Relaxed structures from a DFT study of these cases:
- an N vacancy with added 2 H near the interface of Si3N4 on the polar faces of Al0.25Ga0.75N
- an N vacancy near the interface of Si3N4 on the polar faces of Al0.25Ga0.75N

They can include metastable forms and reference structures, such as a clean host or a free molecule. Learned potentials proposed many of the starting structures, and made any amorphous part.

A periodic cell (Al20Ga55H23N145Si50, charge -1), relaxed in r2SCAN:
293
Lattice="11.4786 0 0 -0.4415 11.4701 0 -0.3003 -0.2072 23.7841" pbc="T T T"
H 7.306 10.287 0.014
N 10.202 1.188 0.469
N 0.046 6.623 0.534
N 9.176 4.399 0.674
N 6.996 1.962 0.773
N 3.834 2.704 0.832
N 0.754 3.513 0.831
N 6.096 5.015 0.767
N 2.138 8.887 0.835
N 10.572 9.669 0.816
N 4.31 11.067 0.775
N 1.644 0.403 0.93
N 3.112 5.795 0.93
N 8.312 7.359 0.915
N 5.255 8.031 0.906
N 7.48 10.406 1
Ga 8.746 2.484 1.241
Al 0.413 1.666 1.347
Ga 10.147 7.846 1.334
Al 9.258 10.954 1.317
Ga 6.548 0.258 1.423
Ga 3.365 0.881 1.436
Ga 5.695 3.172 1.393
Ga 10.955 4.862 1.395
Ga 7.841 5.562 1.447
Ga 1.801 7.037 1.37
Al 0.851 10.176 1.409
Ga 2.586 4.09 1.454
Al 4.771 6.26 1.451
Ga 6.997 8.618 1.547
Ga 3.914 9.316 1.5
N 8.802 2.493 3.241
N 9.236 10.916 3.232
N 0.37 1.737 3.26
N 5.674 3.3 3.347
N 10.977 4.829 3.301
N 10.116 7.825 3.287
N 0.877 10.059 3.316
N 6.545 0.179 3.369
N 3.503 0.936 3.377
N 2.588 4.044 3.396
N 7.837 5.529 3.364
N 4.837 6.317 3.369
N 1.751 7.097 3.362
N 6.964 8.592 3.449
N 3.918 9.3 3.423
Ga 1.696 0.428 3.922
Ga 10.11 1.22 3.94
Ga 7.009 1.99 3.93
Ga 9.216 4.265 3.945
Al 3.057 5.815 3.929
Ga 10.562 9.632 3.933
Ga 3.913 2.737 3.985
Ga 0.817 3.5 3.962
Al 6.098 5.037 3.971
Ga -0.017 6.592 3.989
Ga 8.346 7.324 3.987
Al 5.242 8.061 4.036
Al 2.154 8.839 3.997
Ga 7.468 10.402 3.995
Ga 4.358 11.126 4.037
N 6.115 5.018 5.846
N 3.02 5.827 5.846
N 1.708 0.44 5.886
N 10.113 1.197 5.886
N 7.002 1.925 5.893
N 3.907 2.73 5.919
N 0.794 3.521 5.911
N 9.276 4.267 5.883
N -0.005 6.534 5.929
N 8.363 7.326 5.912
N 5.236 8.111 5.918
N 2.189 8.833 5.893
N 10.555 9.631 5.875
N 7.437 10.405 5.95
N 4.384 11.109 5.981
Al 6.564 0.179 6.543
Ga 8.776 2.47 6.507
Ga 5.684 3.234 6.528
Ga 2.586 4.035 6.525
Al 11.002 4.781 6.514
Ga 7.892 5.523 6.495
Ga 4.796 6.301 6.532
Al 1.744 7.078 6.494
Ga 10.133 7.848 6.541
Al 3.922 9.343 6.535
Ga 3.468 0.945 6.565
Ga 0.398 1.716 6.559
Ga 7.032 8.581 6.605
Ga 0.851 10.124 6.553
Ga 9.228 10.887 6.557
N 6.549 0.178 8.437
N 8.771 2.449 8.439
N 11.014 4.771 8.402
N 7.835 5.458 8.393
N 1.767 7.083 8.376
N 3.955 9.313 8.416
N 3.432 0.987 8.52
N 0.428 1.683 8.525
N 5.633 3.244 8.475
N 2.626 3.994 8.48
N 4.85 6.299 8.482
N 10.171 7.895 8.454
N 0.877 10.184 8.517
N 9.227 10.884 8.503
N 7.04 8.525 8.574
Ga 9.22 4.258 9.007
Al 6.117 4.994 9.038
Ga 0.001 6.587 9.024
Ga 10.099 1.204 9.116
Ga 6.989 1.97 9.087
Al 3.905 2.74 9.103
Ga 0.855 3.503 9.131
Ga 3.047 5.803 9.102
Al 5.255 8.071 9.077
Ga 2.179 8.845 9.12
Ga 7.444 10.362 9.117
Ga 4.318 11.118 9.074
Al 1.731 0.444 9.173
Ga 10.589 9.671 9.191
Ga 8.476 7.173 9.267
N 9.227 4.244 10.921
N 6.1 4.962 10.921
N 0.042 6.629 10.939
N 5.092 8.134 10.944
N 3.892 2.763 11.001
N 2.986 5.841 11.045
H 7.217 7.176 11.036
N 4.232 11.073 11.016
N 1.689 0.473 11.098
N 10.068 1.278 11.057
N 7.025 1.999 11.056
N 0.825 3.491 11.126
N 2.149 8.822 11.088
N 7.373 10.498 11.059
N 10.604 9.792 11.2
H 8.523 8.417 11.313
Ga 7.902 5.672 11.396
Ga 10.969 4.872 11.491
Ga 10.085 7.899 11.521
Ga 6.426 0.217 11.593
Al 8.78 2.557 11.571
Ga 5.659 3.24 11.621
Ga 4.815 6.284 11.552
Ga 6.877 8.689 11.637
Al 3.868 9.306 11.635
Ga 3.46 0.991 11.716
Al 0.345 1.711 11.65
Al 1.693 7.073 11.682
Ga 9.121 10.999 11.735
Ga 2.604 4.066 11.773
Ga 0.929 10.136 11.865
H 0.221 1.532 13.232
H 3.728 1.153 13.303
N 6.058 0.017 13.426
N 8.909 2.962 13.374
N 10.784 5.221 13.418
N 8.093 5.839 13.352
N 5.007 6.123 13.462
N 9.996 7.852 13.458
N 6.933 8.354 13.524
N 1.393 7.161 13.556
N 4.026 8.711 13.591
N 5.555 3.153 13.729
N 2.941 4.286 13.657
N 8.989 0.016 13.807
H -0.032 4.556 13.843
N 1.556 9.849 13.829
H 6.531 3.395 13.936
Si 9.121 4.609 13.856
Si 8.386 7.465 13.951
H 4.234 9.643 13.989
Si -0.229 6.862 14.085
Si 5.458 7.634 14.066
Si 4.544 4.669 14.208
H 0.417 2.676 14.272
Si 2.358 8.36 14.33
Si 5.566 1.354 14.44
H 9.289 10.993 14.354
Si 6.926 11.192 14.482
Si 8.8 1.739 14.554
N 0.526 3.41 14.989
N 7.224 1.398 15.144
Si 2.151 3.909 15.111
Si 0.868 10.627 15.111
N 1.495 0.829 15.382
N 9.169 4.38 15.538
N 10.641 10.674 15.533
N 3.344 2.747 15.713
N 8.449 7.863 15.689
N 4.628 0.471 15.777
N 10.057 1.868 15.763
N 5.657 7.655 15.78
N 6.559 10.191 15.795
N 4.69 4.843 15.947
N -0.399 6.81 15.85
Si 10.571 3.497 15.985
N 2.775 8.058 16.029
Si -0.135 0.838 16.131
Si 2.997 1.187 16.145
H 9.019 5.173 16.145
N 1.931 5.258 16.248
Si 7.016 8.595 16.275
Si 9.787 7.597 16.728
Si 4.519 3.351 16.836
Si 4.343 7.94 16.767
N 1.257 10.048 16.757
Si 5.243 10.873 16.779
H 6.399 2.067 16.916
Si 0.476 5.768 16.986
Si 3.424 5.398 17.054
Si -0.396 10.222 17.148
N 11.027 4.227 17.441
N 4.218 9.589 17.4
Si 2.479 9.181 17.451
N 5.679 2.373 17.58
H 6.787 6.057 17.686
N 2.578 1.355 17.797
N 10.279 8.929 17.785
N -0.175 0.338 17.859
N 9.378 6.451 17.929
N 6.841 0.13 18.033
N 4.029 6.703 17.961
N 7.073 8.772 17.998
N 3.477 4.009 18.058
H 2.011 0.622 18.196
N 0.587 6.752 18.433
H 8.734 2.141 18.481
Si 7.91 6.002 18.634
Si 7.358 10.363 18.727
Si 2.653 2.738 18.794
Si 10.038 3.894 18.887
Si 5.908 1.284 19.005
N 9.615 2.214 18.985
N 8.332 4.437 19.181
Si 10.548 6.517 19.21
N 2.087 8.852 19.19
Si 10.339 0.695 19.276
N 8.962 10.677 19.363
Si 10.095 9.301 19.49
Si 6.488 8.13 19.562
Si 4.254 6.282 19.675
N 4.967 -0.052 19.81
N 1.271 3.029 19.815
Si 1.586 7.27 19.787
N 10.908 4.98 19.918
N 3.781 2.314 19.997
N 5.407 4.91 20.022
N 2.543 5.861 20.128
N 7.485 6.866 20.095
N 4.881 7.928 20.123
N 6.381 2.486 20.226
N 9.888 7.774 20.165
N 6.626 9.758 20.166
Si 7.094 4.055 20.287
N 2.128 0.319 20.367
Si 1.702 10.064 20.436
Si 1.101 4.655 20.46
N -0.045 9.892 20.451
Si 4.878 3.377 20.612
Si 3.76 0.747 20.652
Si 4.77 9.741 20.652
Si 1.113 1.599 20.903
N 10.973 0.938 20.994
H -0.405 10.707 20.963
Si 8.683 7.375 21.316
N 0.691 7.371 21.413
H 0.146 8.233 21.372
N 3.127 9.877 21.528
Si 7.249 10.096 21.765
N 8.357 0.284 22.015
N 7.343 4.322 22.028
N 0.758 4.827 22.174
N 9.537 6.031 22.213
N 8.196 8.749 22.169
N 4.063 0.938 22.332
N 4.503 3.646 22.272
N 5.522 10.147 22.255
H 7.558 0.821 22.375
Si 9.8 1.253 22.374
N 1.661 2.297 22.388
N 10.102 3.033 22.376
H 5.468 6.138 22.4
Si -0.171 6.242 22.499
Si 8.952 4.403 22.684
Si 5.762 4.747 22.8
Si 4.043 10.823 22.81
Si 3.417 2.409 22.896
Si 0.365 3.348 22.894
H 1.917 8.662 23.598
H 10.219 9.442 23.576
H 7.953 7.308 23.688
H 4.985 7.884 23.67

A periodic cell (Al20Ga55H23N145Si50, net moment 1 μB), relaxed in r2SCAN:
293
Lattice="11.4786 0 0 -0.4415 11.4701 0 -0.3003 -0.2072 23.7841" pbc="T T T"
H 7.281 10.3 0.015
N 10.197 1.194 0.47
N 0.042 6.626 0.536
N 9.173 4.402 0.676
N 6.99 1.97 0.777
N 3.83 2.708 0.832
N 0.75 3.516 0.833
N 6.09 5.02 0.766
N 2.13 8.891 0.835
N 10.564 9.674 0.815
N 4.304 11.072 0.775
N 1.637 0.409 0.937
N 3.104 5.799 0.938
N 8.305 7.363 0.916
N 5.247 8.036 0.906
N 7.471 10.412 1.001
Ga 8.741 2.489 1.236
Al 0.406 1.672 1.348
Ga 10.141 7.851 1.328
Al 9.25 10.96 1.31
Ga 6.539 0.266 1.42
Ga 3.36 0.886 1.433
Ga 5.689 3.179 1.391
Ga 10.951 4.866 1.393
Ga 7.836 5.565 1.443
Al 4.765 6.264 1.447
Ga 1.794 7.042 1.368
Al 0.843 10.18 1.406
Ga 2.579 4.092 1.452
Ga 6.99 8.624 1.542
Ga 3.906 9.322 1.494
N 8.793 2.502 3.244
N 9.228 10.926 3.228
N 0.36 1.745 3.264
N 5.664 3.308 3.349
N 10.968 4.836 3.303
N 10.107 7.833 3.287
N 0.867 10.066 3.316
N 6.534 0.19 3.369
N 3.494 0.943 3.378
N 2.578 4.049 3.398
N 7.827 5.536 3.365
N 4.828 6.322 3.369
N 1.741 7.104 3.365
N 6.954 8.601 3.45
N 3.906 9.308 3.421
Ga 1.687 0.435 3.914
Ga 10.101 1.23 3.937
Ga 7 2 3.924
Ga 9.207 4.273 3.941
Al 3.046 5.821 3.921
Ga 10.553 9.641 3.923
Ga 3.903 2.743 3.98
Ga 0.807 3.509 3.959
Al 6.087 5.044 3.965
Ga -0.027 6.598 3.983
Ga 8.337 7.331 3.975
Al 5.227 8.068 4.022
Al 2.144 8.847 3.993
Ga 7.46 10.417 3.977
Ga 4.348 11.133 4.031
N 6.101 5.025 5.847
N 3.005 5.835 5.847
N 1.696 0.45 5.886
N 10.101 1.212 5.889
N 6.991 1.938 5.895
N 3.893 2.737 5.92
N 0.778 3.533 5.915
N 9.261 4.28 5.888
N -0.02 6.544 5.931
N 8.347 7.338 5.912
N 5.215 8.118 5.908
N 2.176 8.842 5.895
N 10.544 9.644 5.872
N 7.429 10.427 5.936
N 4.374 11.116 5.982
Al 6.553 0.194 6.532
Ga 8.764 2.483 6.505
Ga 5.669 3.239 6.521
Ga 2.572 4.042 6.517
Al 10.986 4.792 6.514
Ga 7.873 5.529 6.476
Ga 4.78 6.307 6.52
Al 1.728 7.087 6.489
Ga 10.127 7.863 6.518
Ga 7.004 8.612 6.545
Al 3.906 9.352 6.528
Ga 0.84 10.135 6.546
Ga 9.219 10.902 6.545
Ga 3.457 0.951 6.556
Ga 0.388 1.727 6.553
N 6.543 0.192 8.433
N 8.756 2.48 8.447
N 10.99 4.788 8.413
N 7.808 5.489 8.397
N 1.739 7.091 8.378
N 3.944 9.314 8.418
N 3.425 0.988 8.516
N 0.42 1.695 8.525
N 5.618 3.251 8.475
N 2.61 4.001 8.479
N 4.832 6.304 8.481
N 10.14 7.914 8.455
N 7.002 8.571 8.519
N 0.863 10.19 8.518
N 9.221 10.905 8.498
Ga 9.196 4.29 9.009
Al 6.086 4.995 9.036
Ga -0.028 6.603 9.023
Ga 10.09 1.227 9.107
Ga 6.976 1.981 9.084
Al 3.887 2.741 9.095
Ga 0.838 3.515 9.127
Ga 3.023 5.808 9.09
Ga 8.385 7.253 9.066
Al 5.243 8.073 9.051
Ga 2.167 8.853 9.113
Ga 7.441 10.392 9.099
Ga 4.312 11.124 9.065
Al 1.723 0.453 9.166
Ga 10.577 9.697 9.193
H 7.547 6.903 10.704
N 9.167 4.318 10.937
N 6.027 4.92 10.931
N 0 6.661 10.946
N 5.189 8.098 10.936
N 10.061 1.315 11.049
N 3.859 2.75 10.995
N 2.957 5.845 11.038
N 4.251 11.056 11.008
N 1.691 0.482 11.091
N 7.02 1.991 11.059
N 0.795 3.514 11.126
N 2.177 8.819 11.084
N 7.409 10.473 11.052
N 10.622 9.845 11.217
H 8.578 8.282 11.26
Ga 10.945 4.895 11.507
Ga 7.745 5.521 11.544
Ga 6.444 0.194 11.593
Al 0.343 1.723 11.648
Al 8.769 2.579 11.569
Ga 5.614 3.186 11.634
Ga 4.772 6.27 11.558
Ga 10.172 7.996 11.591
Ga 6.94 8.667 11.619
Al 3.915 9.28 11.617
Ga 3.463 0.973 11.713
Al 1.681 7.082 11.681
Ga 2.583 4.064 11.778
Ga 9.132 11.046 11.755
Ga 0.971 10.159 11.876
H 0.22 1.524 13.226
H 3.728 1.128 13.293
N 6.078 0.007 13.424
N 8.921 2.963 13.374
N 10.792 5.219 13.435
N 8.096 5.814 13.405
N 5.014 6.106 13.456
N 10.006 7.845 13.486
N 6.957 8.306 13.483
N 1.396 7.164 13.552
N 4.049 8.697 13.569
N 5.553 3.134 13.725
N 2.94 4.282 13.654
N 9.009 0.014 13.802
N 1.577 9.85 13.823
H 6.53 3.376 13.926
H -0.019 4.549 13.851
Si 9.146 4.592 13.894
Si 8.4 7.452 13.977
H 4.26 9.629 13.964
Si -0.212 6.854 14.111
Si 5.47 7.616 14.058
Si 4.543 4.655 14.211
H 0.427 2.664 14.283
Si 2.376 8.358 14.325
Si 5.578 1.34 14.447
H 9.311 10.993 14.353
Si 6.945 11.193 14.485
Si 8.817 1.738 14.558
N 0.533 3.405 14.991
N 7.241 1.395 15.14
Si 2.158 3.903 15.116
Si 0.882 10.619 15.11
N 1.506 0.821 15.376
N 10.654 10.662 15.529
N 9.184 4.36 15.567
N 3.355 2.742 15.707
N 8.458 7.857 15.697
N 4.641 0.465 15.773
N 10.073 1.857 15.762
N 5.674 7.654 15.767
N 6.576 10.182 15.787
N 4.698 4.838 15.943
N -0.39 6.8 15.862
Si 10.592 3.481 16.007
N 2.793 8.053 16.015
Si -0.122 0.825 16.133
Si 3.006 1.183 16.144
H 9.03 5.149 16.18
N 1.939 5.256 16.246
Si 7.026 8.59 16.288
Si 9.796 7.591 16.742
Si 4.527 3.347 16.838
Si 4.357 7.933 16.759
N 1.269 10.036 16.751
Si 5.256 10.867 16.78
H 6.413 2.07 16.922
Si 0.488 5.758 17
Si 3.432 5.395 17.054
Si -0.383 10.211 17.149
N 4.232 9.581 17.392
N 11.048 4.218 17.454
Si 2.493 9.174 17.453
N 5.686 2.369 17.579
H 6.798 6.05 17.687
N 2.583 1.354 17.793
N 10.287 8.923 17.788
N -0.165 0.328 17.857
N 9.387 6.44 17.934
N 6.845 0.124 18.03
N 4.042 6.701 17.955
N 7.078 8.768 18.003
N 3.482 4.006 18.054
H 2.025 0.618 18.198
N 0.595 6.749 18.438
H 8.732 2.14 18.503
Si 7.917 5.995 18.642
Si 7.364 10.361 18.732
Si 2.66 2.735 18.794
Si 10.047 3.888 18.9
Si 5.909 1.28 19.008
N 9.627 2.209 18.982
N 8.342 4.431 19.188
Si 10.556 6.513 19.219
N 2.096 8.85 19.188
Si 10.348 0.689 19.277
N 8.969 10.673 19.361
Si 10.101 9.298 19.494
Si 6.493 8.126 19.569
Si 4.263 6.278 19.676
N 4.971 -0.059 19.809
N 1.281 3.027 19.818
Si 1.594 7.268 19.792
N 10.917 4.978 19.925
N 3.795 2.308 19.986
N 5.414 4.906 20.019
N 2.553 5.86 20.128
N 7.49 6.862 20.098
N 4.885 7.925 20.123
N 6.39 2.481 20.228
N 9.892 7.771 20.167
N 6.631 9.755 20.169
Si 7.101 4.049 20.291
N 2.133 0.319 20.364
Si 1.708 10.064 20.435
Si 1.112 4.653 20.465
N -0.038 9.89 20.45
Si 4.885 3.373 20.612
Si 3.765 0.743 20.651
Si 4.774 9.738 20.655
Si 1.118 1.596 20.905
N 10.978 0.936 20.995
H -0.398 10.704 20.965
Si 8.688 7.374 21.32
N 0.697 7.37 21.414
H 0.154 8.233 21.373
N 3.13 9.877 21.528
Si 7.253 10.094 21.768
N 8.359 0.283 22.013
N 7.343 4.322 22.031
N 0.765 4.828 22.179
N 9.541 6.03 22.214
N 8.2 8.747 22.173
N 4.065 0.939 22.33
N 4.503 3.647 22.27
N 5.524 10.146 22.258
H 7.557 0.825 22.357
Si 9.8 1.254 22.372
N 1.662 2.295 22.391
N 10.103 3.034 22.375
H 5.465 6.14 22.397
Si -0.168 6.242 22.5
Si 8.953 4.403 22.685
Si 5.76 4.749 22.797
Si 4.044 10.825 22.809
Si 3.417 2.411 22.896
Si 0.365 3.348 22.894
H 1.908 8.666 23.597
H 10.211 9.445 23.575
H 7.946 7.313 23.689
H 4.978 7.889 23.67

A periodic cell (Al20Ga55H23N145Si50, charge -2, net moment 1 μB), relaxed in r2SCAN:
293
Lattice="11.4786 0 0 -0.4415 11.4701 0 -0.3003 -0.2072 23.7841" pbc="T T T"
H 7.35 10.347 0.049
N 0.029 6.617 0.536
N 9.158 4.389 0.686
N 10.086 1.216 0.751
N 6.954 1.972 0.818
N 3.806 2.705 0.823
N 0.743 3.493 0.829
N 6.074 5.015 0.772
N 4.285 11.068 0.779
N 8.288 7.36 0.922
N 5.226 8.031 0.916
N 2.104 8.893 0.854
N 10.527 9.689 0.868
N 1.608 0.413 0.986
N 3.088 5.793 0.951
N 7.452 10.408 1.051
Ga 8.712 2.462 1.306
Ga 10.125 7.851 1.333
Ga 6.521 0.264 1.444
Ga 3.336 0.887 1.44
Al 0.343 1.658 1.389
Ga 5.658 3.176 1.406
Ga 2.551 4.08 1.448
Ga 10.938 4.839 1.39
Ga 7.829 5.556 1.445
Ga 1.775 7.036 1.375
Al 0.812 10.183 1.434
Al 9.216 10.98 1.424
Al 4.751 6.258 1.456
Ga 3.886 9.321 1.505
Ga 6.972 8.619 1.552
N 0.351 1.741 3.313
N 8.753 2.508 3.321
N 10.957 4.823 3.307
N 10.096 7.82 3.298
N 0.852 10.055 3.344
N 9.204 10.896 3.324
N 6.52 0.179 3.398
N 3.485 0.938 3.389
N 5.641 3.306 3.366
N 2.565 4.043 3.402
N 7.815 5.533 3.37
N 4.817 6.317 3.378
N 1.73 7.096 3.374
N 3.895 9.3 3.433
N 6.939 8.589 3.461
Ga 1.676 0.431 3.929
Al 3.037 5.812 3.925
Ga 10.08 1.227 3.962
Ga 6.975 1.994 3.956
Ga 3.886 2.739 3.993
Ga 0.797 3.502 3.977
Ga 9.192 4.272 3.965
Al 6.078 5.039 3.977
Ga -0.039 6.585 3.99
Ga 8.325 7.324 3.989
Al 5.22 8.06 4.04
Al 2.133 8.838 4.006
Ga 10.541 9.62 3.962
Ga 7.435 10.395 4.026
Ga 4.334 11.127 4.048
N 1.694 0.438 5.902
N 10.095 1.198 5.917
N 6.976 1.924 5.922
N 3.888 2.729 5.933
N 0.779 3.524 5.93
N 9.263 4.275 5.907
N 6.101 5.019 5.856
N 3.005 5.825 5.85
N -0.02 6.533 5.938
N 8.347 7.327 5.92
N 5.219 8.11 5.927
N 2.176 8.831 5.905
N 10.543 9.624 5.905
N 7.414 10.402 5.981
N 4.365 11.107 5.996
Ga 8.758 2.472 6.513
Ga 5.664 3.235 6.537
Ga 2.571 4.035 6.531
Al 10.989 4.782 6.526
Ga 7.877 5.527 6.502
Ga 4.78 6.3 6.533
Al 1.729 7.075 6.495
Al 3.907 9.342 6.541
Al 6.543 0.178 6.558
Ga 3.451 0.944 6.573
Ga 0.383 1.716 6.566
Ga 10.118 7.842 6.552
Ga 7.016 8.577 6.614
Ga 0.839 10.122 6.563
Ga 9.212 10.885 6.566
N 8.759 2.45 8.449
N 11.007 4.77 8.414
N 7.824 5.459 8.402
N 1.758 7.08 8.379
N 3.947 9.311 8.423
N 6.536 0.176 8.453
N 3.423 0.986 8.531
N 0.42 1.682 8.536
N 5.621 3.246 8.485
N 2.618 3.994 8.489
N 4.841 6.299 8.487
N 10.159 7.89 8.468
N 0.869 10.181 8.528
N 9.218 10.881 8.515
N 7.031 8.521 8.585
Ga 9.212 4.258 9.008
Al 6.108 4.994 9.043
Ga -0.005 6.585 9.029
Ga 10.09 1.203 9.118
Ga 6.978 1.97 9.089
Al 3.896 2.739 9.109
Ga 0.848 3.501 9.136
Ga 3.04 5.802 9.104
Al 5.246 8.069 9.08
Ga 2.172 8.842 9.121
Ga 7.435 10.36 9.121
Ga 4.307 11.117 9.082
Al 1.722 0.442 9.18
Ga 10.58 9.669 9.196
Ga 8.465 7.17 9.275
N 9.227 4.244 10.921
N 6.101 4.963 10.925
N 0.042 6.627 10.943
N 5.09 8.135 10.945
N 3.89 2.761 11.005
N 2.987 5.841 11.046
H 7.212 7.178 11.038
N 4.227 11.071 11.024
N 1.685 0.471 11.103
N 10.065 1.277 11.059
N 7.021 1.998 11.057
N 0.826 3.49 11.132
N 2.15 8.817 11.086
N 7.37 10.498 11.062
N 10.603 9.789 11.205
H 8.526 8.419 11.301
Ga 7.907 5.674 11.397
Ga 10.968 4.869 11.49
Ga 10.086 7.895 11.523
Ga 6.424 0.217 11.594
Al 8.776 2.557 11.564
Ga 5.658 3.24 11.62
Ga 4.816 6.286 11.551
Ga 6.878 8.69 11.634
Al 3.867 9.304 11.639
Ga 3.456 0.989 11.724
Al 0.34 1.709 11.651
Al 1.694 7.07 11.682
Ga 9.12 10.998 11.738
Ga 2.607 4.065 11.776
Ga 0.932 10.131 11.862
H 0.211 1.537 13.232
H 3.715 1.15 13.303
N 6.069 0.022 13.427
N 8.902 2.967 13.361
N 10.789 5.217 13.417
N 8.099 5.839 13.355
N 5.023 6.128 13.456
N 10.005 7.848 13.457
N 6.948 8.357 13.52
N 1.403 7.152 13.554
N 4.044 8.705 13.588
N 5.572 3.153 13.724
N 2.961 4.294 13.652
N 8.998 0.011 13.793
H -0.024 4.554 13.839
N 1.593 9.837 13.804
H 6.551 3.394 13.919
Si 9.126 4.607 13.854
Si 8.396 7.465 13.954
H 4.242 9.637 13.989
Si -0.22 6.857 14.085
Si 5.475 7.637 14.065
Si 4.565 4.673 14.201
H 0.448 2.686 14.259
Si 2.378 8.347 14.326
H 9.307 10.991 14.336
Si 5.592 1.359 14.447
Si 8.816 1.738 14.534
Si 6.94 11.189 14.479
N 0.554 3.415 14.98
N 7.248 1.397 15.141
Si 2.178 3.917 15.11
Si 0.907 10.62 15.08
N 1.534 0.824 15.336
N 9.182 4.37 15.535
N 10.676 10.661 15.465
N 10.091 1.868 15.709
N 3.376 2.756 15.7
N 8.462 7.862 15.688
N 4.652 0.478 15.773
N -0.383 6.807 15.844
N 5.673 7.66 15.777
N 6.576 10.192 15.794
N 4.719 4.853 15.934
Si 10.595 3.494 15.973
N 2.793 8.049 16.023
Si -0.106 0.829 16.064
Si 3.02 1.194 16.126
H 9.04 5.165 16.143
N 1.957 5.261 16.249
Si 7.031 8.597 16.281
Si 9.803 7.595 16.726
N 1.274 10.042 16.728
Si 4.558 3.36 16.822
Si 4.361 7.946 16.767
Si 5.262 10.878 16.784
H 6.436 2.069 16.916
Si 3.455 5.406 17.048
Si 0.497 5.768 16.984
Si -0.387 10.22 17.098
N 11.047 4.239 17.421
Si 2.488 9.181 17.445
N 4.226 9.596 17.387
N 5.715 2.384 17.571
H 6.806 6.059 17.677
N -0.16 0.341 17.767
N 2.587 1.371 17.768
N 10.3 8.932 17.76
N 9.393 6.45 17.926
N 6.845 0.132 18.031
N 3.526 4.019 18.044
N 4.057 6.709 17.959
N 7.078 8.777 18
H 2.027 0.64 18.178
H 8.723 2.179 18.311
N 0.602 6.753 18.429
Si 7.922 6.008 18.633
Si 7.374 10.372 18.73
N 9.593 2.228 18.834
Si 2.706 2.747 18.772
Si 10.04 3.9 18.859
Si 5.913 1.294 19.013
Si 10.353 0.736 19.167
N 8.345 4.45 19.186
Si 10.563 6.516 19.213
N 2.101 8.852 19.181
N 8.986 10.696 19.299
Si 10.112 9.318 19.472
Si 6.509 8.137 19.569
Si 4.274 6.287 19.679
N 5.002 -0.068 19.818
N 1.351 3.066 19.787
Si 1.598 7.273 19.786
N 3.859 2.285 19.94
N 10.926 4.969 19.902
N 5.423 4.91 20.024
N 2.564 5.875 20.128
N 7.499 6.866 20.09
N 4.902 7.933 20.124
N 6.416 2.488 20.232
N 9.897 7.785 20.154
N 6.663 9.757 20.18
N 2.169 0.322 20.326
Si 7.115 4.059 20.296
N -0.032 9.91 20.435
Si 1.714 10.072 20.423
Si 1.125 4.657 20.462
Si 3.79 0.734 20.645
Si 4.904 3.371 20.612
Si 4.793 9.74 20.663
N 11.014 1.01 20.762
Si 1.131 1.61 20.821
H -0.381 10.781 20.868
Si 8.7 7.36 21.318
N 0.692 7.358 21.408
H 0.144 8.218 21.375
N 3.137 9.876 21.525
Si 7.278 10.081 21.794
N 7.34 4.322 22.038
N 8.436 0.219 22.061
N 0.759 4.799 22.175
N 9.544 6.003 22.202
N 8.195 8.71 22.189
H 7.654 0.831 22.315
N 4.074 0.937 22.326
N 1.666 2.28 22.343
N 4.496 3.64 22.263
N 5.533 10.141 22.267
Si 9.975 1.121 22.409
N 10.106 2.985 22.395
H 5.457 6.13 22.403
Si -0.172 6.216 22.497
Si 8.958 4.356 22.692
Si 5.756 4.739 22.803
Si 4.049 10.821 22.812
Si 3.399 2.401 22.884
Si 0.344 3.295 22.88
H 1.878 8.675 23.616
H 10.161 9.508 23.627
H 7.933 7.32 23.694
H 4.961 7.887 23.68
